compound, case, theory, remark, "E_th (thermochemical, 0 K) [eV]"
the gas-phase dissociative electron attachment e⁻ + MoCl2(NCMe)2 → MoCl(NCMe)2 + Cl⁻, NCMe: acetonitrile, B2GP-PLYP-D3(BJ)//ωB97X-D3(BJ), not checked against measurements, 1.13